Simulation summary

Task: estimate the EAM (force field) result for Al2CoFe4 (space group R-3m, #166) (at 4 GPa).
Answer: mean atomic volume 12.1 Å3/atom

Task: estimate the PBE0 result for LiYO2 (space group P63/mmc, #194).
Answer: calculated energy gap 5.62 eV